Computed values

Interstitial H (charge -1; 3.8 Å into the amorphous SiO2 from the interface; nearest its centre are H at 0.0 Å, Si at 1.5 Å and O at 2.2 Å) in a stack of SiO2 on Si(001) (model 2) was studied in PBEsol on HSE06 geometries (remark: atoms' shifts narrowly missed their lab check; one small model of the interface), where its defect-induced initial-state ΔEB(Si 2p) for one atom at a distance of 2.9 Å from the defect center equals -1.28 eV, its defect-induced initial-state ΔEB(O 1s) for one atom at a distance of 3.1 Å from the defect center equals -0.51 eV, its defect-induced initial-state ΔEB(O 1s) for one atom at a distance of 3.2 Å from the defect center equals -0.47 eV, its defect-induced initial-state ΔEB(Si 2p) for one atom at a distance of 3.3 Å from the defect center equals -1.37 eV, its defect-induced initial-state ΔEB(O 1s) for one atom at a distance of 3.5 Å from the defect center equals -0.76 eV and its defect-induced ΔEB(O 1s) (initial state, one atom 3.6 Å from the defect center, lower of 2 distinct values there) equals -0.55 eV.
A Si dangling bond (backed by three N) (charge 0; spin moment 1 μB; 2.4 Å into the amorphous Si3N4 from the interface; nearest its centre are Si at 0.0 Å, N at 1.8 Å and N at 1.8 Å) in a stack of structural model 2 of the SiO2 film on Si3N4 was studied in PBEsol on HSE06 geometries (remark: atoms' shifts narrowly missed their lab check; one small model of the interface), where its defect-induced initial-state ΔEB(Si 2p) for one atom at a distance of 0.0 Å from the defect center equals 0.17 eV, its mean initial-state N 1s core-electron binding energy shift (ΔCEBE) induced by the defect on 3 atoms lying 1.8 Å from its centre equals 0.09 eV, its mean initial-state Si 2p core-electron binding energy shift (ΔCEBE) induced by the defect on 2 atoms lying 2.9 Å from its centre equals 0.02 eV, its defect-induced initial-state ΔEB(Si 2p) for one atom at a distance of 3.0 Å from the defect center equals 0.01 eV, its defect-induced initial-state ΔEB(N 1s) for one atom at a distance of 3.1 Å from the defect center equals 0.02 eV and its mean initial-state Si 2p core-electron binding energy shift (ΔCEBE) induced by the defect on 2 atoms lying 3.1 Å from its centre equals -0.01 eV.